First-principles data

InSb (space group Imm2), (100) surface, 11.2 Å film
functional: GGA-PBE
remark: doubtful: it includes the strain energy of another functional's geometry
E_surf: 0.29 J/m^2

orthorhombic tridymite (SiO2) (space group C2221), (110) surface plane, 4.4 Å slab
functional: PBEsol+D3(BJ)
remark: doubtful: it includes the strain energy of another functional's geometry
E_surf: 0.75 J/m^2
experimental value: SiO2 (phase not stated): mean surface energy = 0.287 J/m²

LiAg2Ga (space group Fm-3m), (110) surface plane, 6.6 Å slab
functional: GGA-PBEsol
E_surf: 0.96 J/m^2

Ru3Ga (space group P63/mmc), (0001) surface plane, 8.6 Å slab
functional: PET-OMAD-S (machine-learned potential)
E_surf: 1.97 J/m^2

Cu3Sn (space group P63/mmc), (0001) surface plane, 8.6 Å slab
functional: WC
remark: doubtful: it includes the strain energy of another functional's geometry
E_surf: 1.38 J/m^2

GaAl2N2As (space group P21), (100) surface plane, 15.5 Å slab
functional: MACE-MPA-0 (machine-learned potential)
E_surf: 0.62 J/m^2

MnFeGe4 (space group I422), (100) surface plane, 8.8 Å slab
functional: PET-OMat-S (machine-learned potential)
E_surf: 1.27 J/m^2

YScN2 (space group P4/mmm), (110) surface, 21.3 Å film
functional: WC
remark: doubtful: it includes the strain energy of another functional's geometry
E_surf: 1.14 J/m^2

TiMoAl4 (space group C2/m), (001) surface plane, 12.1 Å slab
functional: r2SCAN meta-GGA
E_surf: 1.78 J/m^2

ZrSiC2 (space group R3m), (11-20) surface plane, 9.9 Å slab
functional: SevenNet-0 (machine-learned potential)
E_surf: 1.53 J/m^2

CSi2N4 (space group P21/m), (010) surface, 4.1 Å film
functional: non-SCC DFTB (tight binding)
E_surf: 0.97 J/m^2

TiSiO4 (space group Cmmm), (100) surface plane, 9.4 Å slab
functional: SevenNet-0 (machine-learned potential)
E_surf: 0.72 J/m^2

Ga2AlP3 (space group I-4m2), (100) surface plane, 3.9 Å slab
functional: PET-OMAD-S (machine-learned potential)
E_surf: 0.77 J/m^2

MoSi2C3 (space group Imm2), (010) surface plane, 19.2 Å slab
functional: GGA-PBEsol
E_surf: 1.72 J/m^2

WN (space group P63mc), (10-10) surface plane, 5.0 Å slab
functional: GGA-PBEsol
E_surf: 1.40 J/m^2

Sr2OS (space group R-3m), (11-20) surface plane, 5.9 Å slab
functional: GGA-PBEsol
E_surf: 0.88 J/m^2

TiN, (001) surface plane, 6.4 Å slab
functional: PET-OMAD-S (machine-learned potential)
E_surf: 1.35 J/m^2

vacancy-ordered double perovskite Rb2TiCl6 (space group Fm-3m), (111) surface plane, 17.7 Å slab
functional: GGA-PBEsol
remark: doubtful: it includes the strain energy of another functional's geometry
E_surf: 0.07 J/m^2

La3Sn7 (space group Cmmm), (100) surface, 6.8 Å film
functional: DFT-LDA
E_surf: 0.99 J/m^2

CGeSi6 (space group P3m1), (11-20) surface plane, 9.2 Å slab
functional: GGA-PBEsol
remark: doubtful: it includes the strain energy of another functional's geometry
E_surf: 0.79 J/m^2

ZrS2 (space group P21/c), (001) surface plane, 9.3 Å slab
functional: GGA-PBE
remark: doubtful: it includes the strain energy of another functional's geometry
E_surf: 0.81 J/m^2

TiTaSiGe (space group Pmmn), (100) surface plane, 7.2 Å slab
functional: GGA-PBE
E_surf: 1.73 J/m^2

Ni2Ge (space group P63/mmc), (11-20) surface plane, 7.9 Å slab
functional: DFT-LDA
remark: doubtful: it includes the strain energy of another functional's geometry
E_surf: 1.71 J/m^2

Hf3NbN4 (space group C2/m), (100) surface, 10.4 Å film
functional: r2SCAN meta-GGA
remark: doubtful: it includes the strain energy of another functional's geometry
E_surf: 2.82 J/m^2